DFT results

Crystal & Symmetry & Theory & E_f [eV per atom] \\
\hline
Dy₄NiAs & P4/mcc, No. 124 & DFT (PBE) & -0.55 \\